DFT results

compound & symmetry & system & method & remark & substitution energy [eV] \\
\hline
Zr$_4$InN$_3$ (zirconium indium nitride) & P6$_3$/mmc & $\mathrm{C_{N}}$ defect (site 2 of 2), sublattice concentration 1/18 & HSE06 & - & 1.17 \\
In2Al5As7 & R3m & Pb substituting for In (site 1 of 2), 1 in 6 & LDA & doubtful: it includes the strain energy of another functional's geometry & 1.37 \\